Computed values

When Sn2SF2 [C2/m, #12] is calculated with HSE06, the calculated smallest direct gap is 2.28 eV, the calculated E_g^SOC is 2.08 eV and the calculated lowest direct bandgap including spin-orbit interaction is 2.27 eV. When BaSn(AsO4)2 [P-3, #147] is calculated with HSE06, the calculated smallest direct gap is 5.01 eV, the calculated E_g^SOC is 4.76 eV and the calculated lowest direct bandgap including spin-orbit interaction is 4.98 eV.